[DD-PBE0 on HSE06 geometries] wurtzite AlN [P63mc], Sc on Al's site next to interstitial N, charge +2, spin 1/2, about Cs symmetry, nucleus: Sc with 6 N at 2.00 to 2.34 Å, part of the defect, 2.33 Å from the atom with the most spin (remark: not checked against measurements): e²qQ/h of ⁴⁵Sc = -46.5 MHz